First-principles data

DD-PBE0 on HSE06 geometries gives a pair made of a missing yttrium atom and nitrogen incorporated on the oxygen sublattice in cubic Y2O3 (charge +1, spin 1/2, on the Y site with 6 O at a mean 2.28 Å, about C1 symmetry, nucleus: Y with 6 O at 2.16 to 2.80 Å, 3.72 Å from the atom with the most spin) (remark: the isotropic part lacks core polarization) an A_iso(⁸⁹Y) of -0.89 MHz and a ⁸⁹Y dipolar hyperfine coupling constant T (A∥ = A_iso + 2T) of -0.22 MHz.